Simulation summary

- Ta$_3$Co$_3$C (Fd$\bar{3}$m): r²SCAN (remark: has imaginary modes) most imaginary phonon frequency -98 cm-1, highest phonon frequency 720 cm-1
- WCo$_3$ (P$\bar{6}$m2): r²SCAN (remark: has imaginary modes) most imaginary phonon frequency -48 cm-1, highest phonon frequency 269 cm-1